Simulation summary

Calculations on an O atom (neighbours Ga at 1.93 Å (which has 5 O), Ga at 2.09 Å (5 O), In at 2.14 Å (5 O); H at 1.77 Å; 1.78 Å from the defect) at an O vacancy holding one H (charge 0; as H on metal; the missing O was bonded to 1 In, 1 Ga and 1 Zn; nearest metals Ga at 1.6 Å, In at 1.8 Å, Ga at 2.6 Å, Ga at 3.5 Å and Ga at 3.6 Å) in InGaZnO4 in the amorphous state with HSE06 on r2SCAN geometries (remark: not checked against measurements; a learned potential made the glass; the structure isn't a minimum in HSE06; this form is never the stable one in HSE06) yield a ¹⁷O isotropic hyperfine coupling constant of -31.7 MHz, a smallest-magnitude principal value of the ¹⁷O hyperfine tensor of -22.2 MHz, a ¹⁷O HFC tensor principal value of intermediate magnitude of -22.4 MHz and a ¹⁷O hyperfine coupling Azz (largest-magnitude principal value) of -50.4 MHz.